Calculated properties

rhombohedral K₂Zr(BO₃)₂ in No. 166, Nb atom occupying a Zr lattice site / r²SCAN with HSE06 band edges / E(+/0) - E_VBM: 3.38 eV / E_CBM - E(+/0): 1.92 eV / E_CBM - E(0/-): 0.56 eV
monoclinic Cu₂CdSiSe₃S in No. 8, H interstitial defect / hybrid DFT (HSE06) / E(+/-) - E_VBM: 0.97 eV / E_CBM - E(+/-): 0.70 eV
monoclinic Ba₂LaTaO₆ in No. 14, La antisite on the Ta site / r²SCAN with HSE06 band edges (remark: further charges may be stable) / E(0/2-) - E_VBM: 1.35 eV / E_CBM - E(0/2-): 3.74 eV
tetragonal Bi₂OS₂ in No. 129, vacancy on the Bi sublattice, 2c site (0.25, 0.25, 0.63) / hybrid DFT (HSE06) (remark: further charges may be stable) / E(3+/+) - E_VBM: 0.09 eV / E_CBM - E(3+/+): 1.20 eV / E(+/3-) - E_VBM: 0.71 eV / E_CBM - E(+/3-): 0.57 eV